According to r²SCAN, NiPtO₃ (R3̄) has a modulus of elasticity in shear of 80 GPa and a Young's modulus E of 212 GPa.
At the r²SCAN level, Nb₄SiSb₂ (I4/mcm) shows a modulus of elasticity in shear of 82 GPa and a Young's modulus E of 203 GPa.
At the r²SCAN level, YZr2Co2NiSb3 (Imm2) shows a modulus of elasticity in shear of 76 GPa and a Young's modulus E of 190 GPa.
At the r²SCAN level, Ba3Si4P6 (P21/m) shows a modulus of elasticity in shear of 34 GPa and a Young's modulus E of 86 GPa.
According to r2SCAN+D4, GeSb₄Te₄ (P3̄m1) has a modulus of elasticity in shear of 23 GPa and a Young's modulus E of 56 GPa.
According to r2SCAN+rVV10, Cd₂InAsS₂ (Cmc2₁) has a modulus of elasticity in shear of 20 GPa and a Young's modulus E of 54 GPa.
According to DFT-LDA, SrGaSn (P3m1) has a modulus of elasticity in shear of 33 GPa and a Young's modulus E of 79 GPa.
According to r²SCAN, Cs4SnBr6 (R-3c) has a modulus of elasticity in shear of 7 GPa and a Young's modulus E of 17 GPa.
According to r²SCAN, MgHg₂ZnSe₄ (I4̄2m) has a modulus of elasticity in shear of 17 GPa and a Young's modulus E of 47 GPa.
At the r2SCAN+U level, V₂WO₈ (P2₁2₁2₁) shows a modulus of elasticity in shear of 40 GPa and a Young's modulus E of 91 GPa.
According to r²SCAN, VMn₅Al₂Si₁₀ (P2) has a modulus of elasticity in shear of 130 GPa and a Young's modulus E of 307 GPa.
At the r²SCAN level, TbPd₂PtB (P4mm) shows a modulus of elasticity in shear of 50 GPa and a Young's modulus E of 135 GPa.
According to r²SCAN, Cu₂In₃Sn (Fmm2) has a modulus of elasticity in shear of 35 GPa and a Young's modulus E of 91 GPa.
At the r²SCAN level, Sc₃B₄O (R3̄m) shows a modulus of elasticity in shear of 183 GPa and a Young's modulus E of 418 GPa.
At the r2SCAN+rVV10 level, Sc2Mg2O (Fd-3m) shows a modulus of elasticity in shear of 35 GPa and a Young's modulus E of 90 GPa.
At the r2SCAN+rVV10 level, ScAsTe₃ (C2/m) shows a modulus of elasticity in shear of 18 GPa and a Young's modulus E of 45 GPa.
According to r²SCAN, MnFeB (C2/m) has a modulus of elasticity in shear of 135 GPa and a Young's modulus E of 324 GPa.
According to r²SCAN, Co₄RhIr (P4/mmm) has a modulus of elasticity in shear of 90.1 GPa and a Young's modulus E of 239 GPa.
At the r²SCAN level, Pd5BH4 (I4/m) shows a modulus of elasticity in shear of 30 GPa and a Young's modulus E of 83 GPa.
According to r²SCAN, Al₂WCN₂ (P3m1) has a modulus of elasticity in shear of 132 GPa and a Young's modulus E of 337 GPa.
According to r2SCAN+U, Cu2ZnTi2Ta2O12 (P222) has a modulus of elasticity in shear of 110 GPa and a Young's modulus E of 284 GPa.
According to r2SCAN+rVV10, BaBiO3 (Pm-3m) has a modulus of elasticity in shear of 66 GPa and a Young's modulus E of 170 GPa.
At the r²SCAN level, LiSr4Mg7ON7 (P3m1) shows a modulus of elasticity in shear of 73 GPa and a Young's modulus E of 176 GPa.
At the r2SCAN+U level, AgPdCrO₄ (P4₁22) shows a modulus of elasticity in shear of 38 GPa and a Young's modulus E of 107 GPa.